DFT results

Hf0.5Zr0.5O2 + 3.12 at.% Ba (cation basis), orthorhombic Pbca, antipolar, with 1.56% of O sites empty to balance the dopant charge, epitaxial constraint: polar phase (111), biaxial strain -1%, orientation of lowest energy for this phase, 1 SQS, Zr16Hf15BaO63 / LDA (remark: not checked against measurements) / shortest edge length of the pseudo-cubic unit cell: 4.964 Å / intermediate pseudocubic lattice parameter: 5.034 Å / maximum pseudocubic lattice parameter: 5.196 Å
amorphous phase of In-Ga-Zn-O with 3:1:1 cation stoichiometry, O atom (of those within 4 Å) whose 1s level changes most at an O vacancy (charge 0) / LAK with a full core hole on r²SCAN geometries (remark: such values missed their lab check; a learned potential made the glass; some sites may ionize in a larger cell; some sites aren't minima in HSE06; some sites include a lasting rearrangement of the glass) / site-averaged O K-edge XANES onset energy (31 sites, 0.25 Mb cross-section criterion, 1 eV broadening, energy scale aligned with the measured ZnO peak): 531.49 eV / lowest O K-edge XAS onset energy among 31 sites (at a cross section of 0.25 Mb, broadened by 1 eV, aligned to the experimental ZnO peak): 529.68 eV / maximum O K-edge absorption onset over 31 sites (cross-section threshold 0.25 Mb, 1 eV broadening, calibrated to the measured ZnO peak): 532.51 eV / standard deviation (1σ) of the O K-edge absorption onset over 31 sites: 0.67 eV / photon energy at which the O K-edge cross-section first reaches 0.25 Mb, averaged over the 3 sites bonded to 2 In and 1 Ga (1 eV broadening, calibrated to the measured ZnO peak): 531.49 eV / mean O K-edge NEXAFS onset of the 3 sites having 2 In, 1 Ga and 1 Zn as bonded neighbours (threshold of 0.25 Mb, spectra broadened by 1 eV and calibrated to the experimental peak of ZnO): 531.83 eV
Ge-H oxidation of Ge(GeH3)(OH)2-H (Ge cluster model) by H2O2(aq), extra explicit H2O: 3, etchant: 1 mol/L, reaction type: multistep oxidation / ωB97M-V/SMD//B3LYP-D4 (remark: this method missed its lab check; the change with temperature is unreliable; ωB97M-V's barriers for Ge and SiGe are far above those from measured etch rates) / Gibbs energy of activation at 80 °C taken as the largest increase from the reactants or any preceding minimum: 156.7 kJ/mol / log10 of the reaction rate per bond in 1/s from the Eyring equation at 80 °C with 1 M etchant: -10.3
monolayer ZrSe2 on a polar monolayer of α-In2Se3-type In2S3, 1×1 on 1×1 cells, the polar layer strained to fit, the polar layer's dipole away from ZrSe2, which lies on its sixfold side / rev-vdW-DF2 (remark: not checked against measurements; rough, as the gap is nearly or fully closed) / ΔV (vacuum above minus vacuum below): -1.359 V
amorphous phase of In-Ga-Zn-O with 10:1:1 cation stoichiometry, O vacancy holding one H (charge +1) / r²SCAN (remark: not checked against measurements; a learned potential made the glass; with the core hole its sign may differ; some sites aren't minima in HSE06) / spread (1σ) of the initial-state O 1s BE shift among 21 sites, each the average over O atoms within 4 Å of the defect, relative to the same atoms in the defect-free structure: 0.07 eV
reaction Pt(CH3)2(CO)2(g) + SiH3N(CH3)2(g) → Pt(N(CH3)2)(CH3)(CO)2(g) + SiH3CH3(g) (ligand exchange) / ωB97M-V//ωB97X-D3(BJ) (remark: not checked against measurements) / reaction enthalpy ΔHr (298 K): 58.9 kJ/mol / reaction Gibbs energy ΔrG at 100 °C and 1 bar: 69.2 kJ/mol / reaction Gibbs energy ΔrG at 200 °C and 1 bar: 71.8 kJ/mol / reaction Gibbs energy ΔrG at 300 °C and 1 bar: 74.3 kJ/mol / reaction Gibbs energy ΔrG at 400 °C and 1 bar: 76.9 kJ/mol
(111) face of bare aluminum, ordered monolayer of the carboxylic acid C13H10O2 (R-COOH → RCOO* + ½ H2, R = biphenyl-4-yl), 3.63 molecules/nm², 1 per cell / BEEF-vdW on rev-vdW-DF2 geometries (remark: this kind of calculation missed its lab check; such changes were mostly too negative; a thicker slab binds a little more weakly) / ΔΦ: -1.22 eV
monoclinic ZrO2, complex of calcium substituting for zirconium and chlorine substituting for oxygen, lowest-energy structure taken separately for each charge / DD-r²SCAN (remark: not checked against measurements) / relaxation volume (charge state -1, electron reservoir at the VBM): 9.6 Å3 / relaxation volume in charge state -1 with the Fermi level at the conduction band minimum: 9.3 Å3 / strain derivative of the defect formation energy, dE_f/dε, for biaxial tension in the (001) plane, q = -1, EF at the VBM: -415 meV/% / first derivative of the defect formation energy with respect to tensile strain, [100] uniaxial stress, q = -1, Fermi level pinned at the top of the valence band: -85 meV/%
hydroxylated α-Al2O3(0001) slab carrying 15.3 bridging OH groups per square nanometer of surface, W atom (in Cl3W; bonded to 3 Cl, and to 3 O of the surface) of the adsorbed product of the step O-H* + O-WCl4* → (O)2WCl3* + HCl (earlier: WCl5 binds at O-H and loses Cl as HCl), coverage = 0.73/nm2 / r²SCAN+rVV10 (remark: the product may have lower forms) / length of the shortest tungsten–chlorine bond: 2.29 Å / longest W-Cl bond distance: 2.46 Å / shortest W(adsorbate)–O(surface) bond length: 1.82 Å / longest W–O bond length to the surface: 2.19 Å / z coordinate relative to the highest non-hydrogen atom of the slab without adsorbate: 1.2 Å
reactant complex (RC) of the oxidative addition Pt(CH3)2(g) + SiHCl3(g) → PtH(SiCl3)(CH3)2(g), 2S+1 = 1 / r²SCAN-D4//ωB97X-D3(BJ) (remark: not checked against measurements) / ΔH_298 with respect to the isolated reactants: -87.5 kJ/mol
an N dangling bond (backed by two Si) with added H near the interface of Si3N4 on the polar faces of Al0.25Ga0.75N, 3.3 Å into the amorphous Si3N4 from interface 1, the metal face, (0001), of Al0.25Ga0.75N against Si3N4 / r²SCAN (remark: one site in one model; this method missed its lab check) / N-H bond length, charge state 0: 1.011 Å / harmonic ν(N-H) at charge state 0: 3522 1/cm / anharmonic nitrogen-hydrogen stretching wavenumber, charge 0: 3355 1/cm / harmonic N-D stretching-mode wavenumber in the 0 charge state: 2573 1/cm / anharmonic fundamental N–²H stretch wavenumber, charge state 0: 2484 1/cm
freestanding 1LG, one impact of a neutral 25 eV Ar atom, normal incidence, aimed at a point 0.1 Å from the middle of the widest gap between the top atoms, trajectory passing 1.32 Å and 1.36 Å from two topmost C atoms, slab at 0 K / r²SCAN molecular dynamics (remark: not checked against measurements; one trajectory, not a mean) / number of substrate bonds left broken: 0.00
gas-phase ligand-exchange reaction HfCl4 + Ga(CH3)3 → Hf(CH3)Cl3 + Ga(CH3)2Cl / ωB97X-D3(BJ) / ΔS_rxn at 298 K and 1 bar: 18.3 J/(mol K) / ZPE contribution to the enthalpy of reaction: -1.3 kJ/mol
Ta4N3 in I4/mmm, palladium substituting for tantalum, rocksalt superstructure with ordered vacancies, minimum over the inequivalent sites / r²SCAN (remark: not checked against measurements; the ideal crystal is unstable in this method) / solution energy of Pd relative to bulk Pd and bulk Ta: 1.64 eV
OH-terminated α-quartz SiO2(0001) with 9.7 geminal OH groups per nm², ordered monolayer of the aminosilane C10H12F5NSi (O-H* + R-SiMe2(NMe2) → O-SiMe2R* + HNMe2, R = pentafluorophenyl), 2.44 molecules/nm², 2 per cell / rev-vdW-DF2 (remark: this kind of calculation missed its lab check) / film thickness from the topmost atom of the uncoated substrate to the topmost atom of the monolayer, ignoring hydrogen: 6.5 Å
reaction NiCp(NO)* → Ni(NO)* + (Cp)* on Al/Ni-terminated NiAl(110) precovered with 10.7 H per nm², 0.94 nm² surface supercell / optB88-vdW//rev-vdW-DF2 (remark: the same calculation in rev-vdW-DF2 missed its lab check on clean surfaces' barriers; the barrier may be too high, as the path starts above the reactants' lowest state; the saddle has no imaginary mode on a rigid slab; the layer rearranges into a higher form than its reference, and a lower one may exist) / transition-state energy referenced to the vapour-phase reactant: 1.22 eV